Calculated properties

Q: What does Boltzmann equation in r²SCAN, with Li's mass set to 63.5 give for chalcopyrite LiAlTe2 (temperature: 300, mass of: Li, mass: 63.5)?
A: The share of the lattice thermal conductivity that is tunnelling between modes at 300 K by the Boltzmann equation in r2SCAN, with one element's mass changed is 2.00 %, the share of the heat-carrying phonons' scattering that is by four-phonon collisions at 300 K by the Boltzmann equation in r2SCAN, with one element's mass changed is 13.0 %, the free path beyond which half of the heat is carried at 300 K by the Boltzmann equation in r2SCAN, with one element's mass changed is 88.4 nm, the lattice thermal conductivity along a at 300 K by the Boltzmann equation in r2SCAN, with one element's mass changed is 3.56 W/(m K), the lattice thermal conductivity along b at 300 K by the Boltzmann equation in r2SCAN, with one element's mass changed is 3.56 W/(m K) and the lattice thermal conductivity along c at 300 K by the Boltzmann equation in r2SCAN, with one element's mass changed is 4.20 W/(m K).

Task: estimate the r²SCAN+rVV10 result for the (113) surface of TaW7 [P4/mmm].
Answer: work function 4.57 eV